DFT results

With r2SCAN+rVV10, we obtain for Mo2STe3 [Pmn21] a CBM effective mass of 0.61 m0.

Calculations on Nb3VO10 [Pm] with MS1 (remark: doubtful) yield a CBM effective mass of 1.28 m0.

With DFT-r2SCAN, we obtain for Cs2GeF2Cl4 [I4/mmm] a CBM effective mass of 0.76 m0.

Calculations on Y2VAsO8 [I-4m2] with mBEEF yield a CBM effective mass of 2.33 m0.

Calculations on K2SeSO8 [P1] with mBJ (remark: doubtful) yield a CBM effective mass of 6.05 m0.

With DFT-PBEsol, we obtain for yttrium iron fluoride (YFeF6) [C2/m] (remark: doubtful) a CBM effective mass of 5.62 m0.

Calculations on ScSiSe3 [R-3] with DFT-r2SCAN yield a CBM effective mass of 0.90 m0.

With DFT-PBEsol, we obtain for Pb2CdSSe2 [C2] (remark: doubtful: it relaxed to a cell whose proportions differ from the given one's by over 8%) a CBM effective mass of 0.17 m0.

With GAM, we obtain for a sheet of MgBi2Te4 [R-3m] (1 layer) a CBM effective mass of 0.11 m0.

With DFT-PBEsol, we obtain for Ba2CN2I2 [C2/m] (remark: doubtful) a CBM effective mass of 0.87 m0.

With PBEsol+U, we obtain for scandium chromium fluoride (Sc2CrF8) [C2/m] (remark: doubtful) a CBM effective mass of 2.21 m0.

With vdW-DF2, we obtain for Tl5Cl3Br2 [C2/m] (remark: doubtful) a CBM effective mass of 0.34 m0.